Y8GaGe3Te4 in R-3m, #166, neutral antisite gallium on the germanium sublattice, 32 atoms/cell by r²SCAN -> avg. 1NN radial relaxation around the defect (+ outward, − inward) 0.049 angstrom, maximum host-atom displacement Δr_max 0.059 angstrom
tetragonal AgInSe2, gallium incorporated on the indium sublattice, site fraction 1/10 by PET-MAD-S 1.6 (machine-learned potential) -> substitutional energy -0.06 eV
RuIr2Co in I4/mmm, (100) surface, 3.7 Å film by r²SCAN (remark: doubtful) -> E_vac − E_F 5.11 eV
Ti5WCo4(110) slab in P4/mmm, #123, thickness t = 8.5 Å by EAM (force field) -> specific surface energy 1.75 J/m²
InGa6As6Sb in Cm, #8, silicon incorporated on the gallium sublattice (site 5 of 6), site fraction 1/18 by r²SCAN (remark: doubtful) -> substitutional energy 1.58 eV
Pt3NiO8, neutral platinum vacancy in a sheet, 36 atoms/cell by HSE06 (remark: doubtful) -> IP 8.55 eV
ZrWCoSi2 in I-4m2 by HSE06 -> DOS within ~0.4 eV of E_F 0.359 states/eV per atom, spin polarisation in the vicinity of the Fermi level 1.23 %, max. atomic spin moment m_s 1.957 μ_B
Ta2Al in I4_1/amd, #141, tungsten incorporated on the tantalum sublattice (next to 6 Al and 6 Ta), site fraction 1/16 by HSE06 -> substitutional energy 0.79 eV
CsH6AsC2Se2 in C2/c, Ge substituting for As, 1 in 4 by optB88-vdW -> total spin magnetic moment of the cell 1 μ_B, max. atomic spin moment m_s 0.447 μ_B
V3Ni in Pm-3n, In substituting for Ni, 1 in 8 by r2SCAN+rVV10 -> substitutional energy 1.63 eV
SrZn4Ge3 in P4/mmm, #123 by PBEsol -> bulk elastic modulus 67 GPa
Fe3Co4Pt3Ni2 in Pm, #6, copper incorporated on the nickel sublattice (13-fold site), site fraction 1/6 by r²SCAN -> substitutional energy 0.22 eV
Nb3WPt2Al6 in R3m by vdW-DF3-opt2 -> V/N 15.4 Å³ per atom
CrIrCo2(110) slab in Cmcm, #63, thickness t = 8.8 Å by PBEsol (remark: doubtful) -> magnetization M 0.34 μB/atom
hcp Ag(10-11) slab in P6_3/mmc, #194, thickness t = 8.8 Å by HSE06 (remark: doubtful: it includes the strain energy of another functional's geometry) -> specific surface energy 0.82 J/m² [observed: Ag (Fm-3m): mean surface energy = 1.14 J/m² (crystal-vapor)]
Ta2CrS6 in C2/m, #12, neutral tantalum vacancy, 36 atoms/cell by r2SCAN+rVV10 -> total spin magnetic moment of the cell 11 μ_B, max. atomic spin moment m_s 2.711 μ_B